Simulation summary

OH-terminated amorphous HfO2 (6.7 OH nm⁻²), tetrakis(dimethylamido)hafnium adsorbed on a full inhibitor layer of CF3C2H4SH (bound by CF3C2H4SH + OH* → C3H4SF3* + H2O; 3.3 per nm²), cell footprint 1.19 nm²; optB88-vdW//r²SCAN+rVV10 (remark: not checked against measurements; one patch of a glass that a learned potential made); energy change on adsorption of the intact molecule (negative if bound) -1.07 eV
amorphous Al2O3 with 7.2 F per nm², tetrakis(ethylmethylamido)hafnium adsorbed, 2.22 nm² cell; HSE06-D3(BJ)//r²SCAN+rVV10 (remark: not checked against measurements; includes a rearrangement of the surface; one patch of a glass that a learned potential made; the slab has a lower form); energy change on adsorption of the intact molecule (negative if bound) -3.02 eV
tungsten (110) surface with an ordered (2×1) oxygen adlayer in three-fold hollows at half-monolayer coverage, HfCl4 adsorbed on a full inhibitor layer of (dimethylamino)trimethylsilane (bound by SiMe3(NMe2) → SiC3H9* + C2H6N*; 1.2 per nm²), less one molecule per cell,, cell footprint 1.70 nm²; rev-vdW-DF2//r²SCAN+rVV10 (remark: not checked against measurements); energy change on adsorption of the intact molecule (negative if bound) -1.84 eV
Ru(0001) surface with a full monolayer of hydrogen adsorbed at fcc sites, tricarbonyl(trimethylenemethane)ruthenium adsorbed, cell footprint 1.01 nm²; RPBE//r²SCAN+rVV10 (remark: not checked against measurements); energy change on adsorption of the intact molecule (negative if bound) 0.29 eV